compound & symmetry & system & functional & remark & result & experiment \\
\hline
Li$_{5}$PO & P4/mmm, tetragonal & - & DFT (PBEsol) & doubtful: the cell is unstable against strain in DFT & C11 125.9 GPa; C12 17.74 GPa; C13 26.28 GPa; C33 101.0 GPa; C44 -13.68 GPa & - \\
strontium lutetium oxide Sr$_{2}$Lu$_{2}$O$_{5}$ & P4/mmm, tetragonal & - & DFT (r2SCAN) & doubtful: the cell is unstable against strain in DFT & C11 154.5 GPa; C12 165.5 GPa; C13 63.21 GPa; C33 139.6 GPa; C44 34.12 GPa & - \\
ordered Cs$_{0.5}$Na$_{0.5}$Br & P4/nmm, tetragonal & cell parameters taken from CsAgBr$_{2}$ & DFT (PBEsol) & - & C11 2.19 GPa; C12 46.16 GPa; C13 8.93 GPa; C33 35.28 GPa; C44 2.67 GPa & - \\
triiron nitride (Fe$_{3}$N) & P$\bar{6}$m2, hexagonal & - & DFT (PBEsol) & - & C11 416.7 GPa; C12 151.0 GPa; C13 147.0 GPa; C33 490.2 GPa; C44 97.84 GPa; Hill-averaged Poisson ratio 0.287 & Fe3N (ε, P6322): Poisson's ratio = 0.32 \\